Computed values

Formula, Space group, System, Theory, Remark, Result
initially unpassivated aluminum (110) surface with chlorine adsorbed to an areal density of 6.7 atoms/nm², -, "removal of one surface atom as AlCl(g), periodic surface cell, 0.90 nm² in area", rev-vdW-DF2//r2SCAN+rVV10, not checked against measurements; an upper bound, "lowest-energy removal cost among the sites examined, any ligands taken off the surface 1.99 eV"
the gas-phase reaction Li(allyl) → Li + allyl, -, -, ωB97M-V//PBE0-D3(BJ), not checked against measurements, "enthalpy of bond dissociation at 298 K 219.3 kJ/mol; ΔG (298 K, 1 bar) 183 kJ/mol; ΔG (500 K, 1 bar) 159 kJ/mol; ΔG (700 K, 1 bar) 135 kJ/mol"
t-Hf0.5Zr0.5O2:Ca (P42/nmc) with 3.12% Ca on the cation sublattice and 1.56% charge-compensating V_O on the O sublattice, -, "εxx = εyy = -2% referred to the polar phase's (111) plane, this phase's own lowest-energy orientation, one SQS realization, Zr16Hf15CaO63", r²SCAN, "the same calculation in r2SCAN+rVV10 missed its lab check; the tetragonal cell is distorted, and is tetragonal only on average", film energy relative to the polar orthorhombic phase (Pca2_1) film 15.5 meV per formula unit
amorphous In-Ga-O with In:Ga = 3:1, -, "In atom (neighbours O at 2.10, 2.13, 2.14, 2.27, 2.28 and 2.29 Å; nearest metal In at 3.12 Å; 4.3 Å from the defect) at an O vacancy (charge +1; the missing O was bonded to 1 In and 2 Ga; nearest metals Ga at 1.7 Å, Ga at 2.2 Å, In at 2.2 Å, In at 3.2 Å and Ga at 3.2 Å)", LAK on r2SCAN geometries, a learned potential made the glass; this form is never the stable one in HSE06, spin-up minus spin-down s-electron count in the atomic PAW sphere 0.003 electrons; p-projected spin density integrated over the atomic PAW sphere 0.003 electrons; net spin of d character in the atom's projector augmented-wave sphere 0.001 electrons
Ir(111) with an adatom, -, "reaction IrCl2(PMe3)2* → IrCl2(PMe3)2(g) at the added Ir atom (originally bonded to 3 Ir), 1.59 nm² cell", RPBE//r2SCAN+rVV10, not checked against measurements; a state may be metastable, E_des of the etch product 1.42 eV
appearance of Cl⁺ from gaseous HfCl2 under electron impact (co-products: HfCl + 2 e⁻), -, -, ωB97M-V//ωB97X-D3(BJ), not checked against measurements, thermochemical onset at 0 K 18.25 eV
elemental silicon, -, "interstitial Y atom, spin state with total moment 0 μB for defect charge +3 and 1 μB for defect charge +2", r²SCAN, such values missed their lab check, emission FWHM at 0 K for electron capture in charge state +3 0.09 eV
hexagonal boron nitride, -, Er-on-B substitution, DD-RSH-CAM, -, "no-phonon line energy for electron trapping by the defect in charge state +1 5.45 eV; lattice relaxation energy for electron capture by the +1 charge state 0.79 eV; mean energy of the phonons coupled to electron capture by a center of charge +1 117 meV; configuration-coordinate crossing-point barrier for electron capture by the +1 charge state 6.86 eV; free-to-bound emission peak (radiative electron capture, initial q = +1) 4.66 eV; emission FWHM at 300 K for electron capture in charge state +1 0.73 eV"
gaseous Al(tBu)2⁻, -, anion of: bis(tert-butyl)aluminium, ωB97M-V//ωB97X-D3(BJ), -, ground-state multiplicity 1
pristine bixbyite-type In2O3(111), -, "surface In atom (bonded to 4 O, and to Cl of the adsorbate; 0.9 Å below the adsorbate-free surface's top heavy atom; one of 2 alike) beside the adsorbed product of the step MoO2Cl2 → MoO2Cl* + Cl*, adsorption density 0.56 nm⁻²", HSE06 ΔSCF on r2SCAN+rVV10 geometries, "its lab check passed, but had no case like this; its calibration, in a metal, may not carry over; the product may have lower forms", binding energy Eb of the indium 3d5/2 level with respect to the vacuum level of the surface without adsorbates (calibrated to one measured line) 449.91 eV
gas-phase dissociative electron attachment e⁻ + Zr(allyl)Cl3 → ZrCl3 + allyl⁻, -, -, r2SCAN-D4//ωB97X-D3(BJ), not checked against measurements, thermochemical onset at 0 K 2.23 eV
isolated neutral Mg–La atom pair, -, "lowest electronic state found, unrestricted calculation", scalar-relativistic CCSD(T), unlike r2SCAN's, net number of unpaired spins at a separation of 0.7 Å 3; net number of unpaired spins at a separation of 1.1 Å 3; net number of unpaired spins at a separation of 1.2 Å 3; net number of unpaired spins at a separation of 1.5 Å 1; net number of unpaired spins at a separation of 1.6 Å 1
bare Ru(0001), -, "reaction Hf(NMe2)4 → C8H23HfN4* + H* (by C-H scission; Hf(NMe2)4 = tetrakis(dimethylamido)hafnium) at a full inhibitor layer of butanethiol (bound by BuSH → C4H9S* + ½ H2; 5.7 per nm²), less one molecule per cell,, 1.57 nm² cell, gas at 10 Pa", transition-state theory on rev-vdW-DF2//r2SCAN+rVV10, "not checked against measurements; a product has no bond to the surface, and might desorb; an unconfirmed saddle; with estimated vibrations", "log kb (base 10, backward reaction, s⁻¹) at 250 °C 2.5"
monoclinic hafnium dioxide, P21/c, "Al-on-Hf substitution next to the O vacancy, lowest-energy configuration for each charge state", r²SCAN, not checked against measurements, "relaxation volume at charge -1, Fermi level at the top of the valence band -4.0 Å^3; ΔV_rel (q = -1, EF = EC) -4.9 Å^3; change in formation energy per unit tensile biaxial strain in the (001) plane for charge state -1 with the Fermi level at the valence band maximum 125 meV/%; formation energy change per unit tensile strain under [100] uniaxial stress, q = -1, EF at the valence band maximum -20 meV/%"
the aqueous equilibrium [WOF5(OH)]²⁻ + HF ⇌ [WOF6]²⁻ + H2O, -, -, r2SCAN-D4/SMD//B3LYP-D4 with no outer waters, "not checked against measurements, and ωB97M-V/SMD's mean absolute error on binding constants is 8.1 log units", log10 equilibrium constant (25 °C) 7.8
"surface reaction Al(CH3)2BrCl_ads → Al(CH3)2Br_ads + Cl_ads on Al3Sc(111), Al/Sc termination", -, -, r2SCAN+rVV10//rev-vdW-DF2, the same calculation in rev-vdW-DF2 missed its lab check, forward activation barrier from the adsorbed reactant 0.18 eV